DFT results

formula & system & method & remark & harmonic wavenumber [cm-1] \\
\hline
α-cristobalite SiO2(101) with 4.9 single silanols per nm² & gain peak (mostly the Si-O stretch of O bonded to Mo and Si) in the infrared difference spectrum (after less before, reacting groups only, field normal to the surface, 20 cm-1 line width) of the step O-H* + Mo(NMe2)4 → O-Mo(NMe2)3* + HNMe2, 1.6 nm² cell & r2SCAN+rVV10 & such values missed their lab check in r2SCAN+rVV10; the product may have lower forms & 1059 \\